crystal	symmetry	case	functional	remark	result
Sc2Hf2Pd9Pt3	Fmm2, orthorhombic	-	PET-OMat-S (machine-learned potential)	-	G_H 77.16 GPa; Young's modulus (Voigt–Reuss–Hill average) 201.2 GPa; configurational energy (I4/mmm ordering taken as zero) 2.474 meV/atom; polycrystalline Poisson's ratio ν (Hill average) 0.304; longitudinal sound velocity v_l (polycrystalline) 4.620 km s⁻¹; transverse elastic wave velocity in the polycrystal 2.452 km s⁻¹
Cd3PCl3	Pm, monoclinic	at the lattice parameters of Cd3AsCl3	PET-OMat-S (machine-learned potential)	-	G_H 8.30 GPa; Young's modulus (Voigt–Reuss–Hill average) 21.44 GPa; polycrystalline Poisson's ratio ν (Hill average) 0.292; longitudinal sound velocity v_l (polycrystalline) 2.909 km s⁻¹; transverse elastic wave velocity in the polycrystal 1.577 km s⁻¹; Debye temperature from elastic constants 162.1 K
KBe4As3	P4/mmm	-	PBEsol	-	G_H 30.26 GPa; Young's modulus (Voigt–Reuss–Hill average) 75.03 GPa; elastic constant C11 142.1 GPa; elastic constant C12 4.98 GPa; elastic constant C13 20.20 GPa
CoAu6Al	P4/mmm, tetragonal	-	EAM (force field)	not the ground state	G_H 32.93 GPa; Young's modulus (Voigt–Reuss–Hill average) 92.22 GPa; elastic constant C11 181.2 GPa; elastic constant C12 141.9 GPa; elastic constant C13 140.5 GPa; elastic constant C33 176.5 GPa
WCo2Pt	P4/mmm, tetragonal	-	SevenNet-0 (machine-learned potential)	-	G_H 84.97 GPa; Young's modulus (Voigt–Reuss–Hill average) 231.7 GPa; elastic constant C11 378.5 GPa; elastic constant C12 225.4 GPa; elastic constant C13 243.6 GPa; elastic constant C33 359.0 GPa
Hf3AuN	Pm-3m, cubic	-	PET-OMat-S (machine-learned potential)	-	G_H 74.94 GPa; Young's modulus (Voigt–Reuss–Hill average) 196.2 GPa; elastic constant C11 300.1 GPa; elastic constant C12 106.8 GPa; elastic constant C44 63.16 GPa; polycrystalline Poisson's ratio ν (Hill average) 0.309
HfTiO4	Cmmm, orthorhombic	at the lattice parameters of HfGeO4	PBEsol	-	G_H 97.34 GPa; Young's modulus (Voigt–Reuss–Hill average) 260.8 GPa; polycrystalline Poisson's ratio ν (Hill average) 0.340; longitudinal sound velocity v_l (polycrystalline) 7.380 km s⁻¹; transverse elastic wave velocity in the polycrystal 3.638 km s⁻¹
Pb2ZnSnTe4	P4/mmm	-	PET-MAD-S 1.6 (machine-learned potential)	-	G_H 20.95 GPa; Young's modulus (Voigt–Reuss–Hill average) 53.54 GPa; elastic constant C11 66.42 GPa; elastic constant C12 38.60 GPa; elastic constant C13 12.85 GPa; elastic constant C33 100.5 GPa